Calculated properties

formula	functional	remark	activation barrier relative to the adsorbed reactant [eV]
the reaction CH3N(CH)CH* → CH3NCH* + CH* on Al/Ru-terminated RuAl(110)	rev-vdW-DF2	this method missed its lab check	0.52